Calculated properties

Calculations on tetragonal Ir5MoV4 (P4/mmm, no. 123) with DFT (PBEsol) yield a N(E) within ~0.2 eV of EF of 0.964 states/eV per atom, an isotropic shear modulus μ (Hill approximation) of 142.0 GPa, a polycrystalline Young's modulus (Hill) of 369.4 GPa, an elastic modulus C11 of 565.2 GPa, an elastic modulus C12 of 114.8 GPa and an elastic modulus C13 of 242.5 GPa.